Q: What does r2SCAN on HSE06 geometries give for Os on Hf's site in monoclinic HfO2 (P21/c) (charge -3, spin 1/2, about C1 symmetry, nucleus: Os with 4 O at 1.97 to 2.09 Å and 1 Hf at 2.62 Å, part of the defect and with the most spin) (remark: transition-metal guests' couplings missed their lab check; this charge is never the stable one; the orbital term is left out, and may be large; the isotropic part lacks core polarization; in a test radical the isotropic part was over 25% off the all-electron value)?
A: The ¹⁸⁹Os hyperfine anisotropy (A∥ − A_iso)/2 is -60.4 MHz.